DFT results

SrCa3Sc2Ag8Ge6 in Fmm2 by HISS (remark: doubtful: it includes the strain energy of another functional's geometry) => Ca₂ScAg₄Ge₃–Sr₂ScAg₄Ge₃ mixing energy (P4̄m2 endmembers as reference) 2.009 meV atom⁻¹